First-principles data

| crystal | symmetry | method | V/N [Å³ per atom] |
|---|---|---|---|
| Ti2W | I4/mmm | PBEsol | 16.1 |
| MgTlI3 | P21/m | r2SCAN+rVV10+SOC | 36.8 |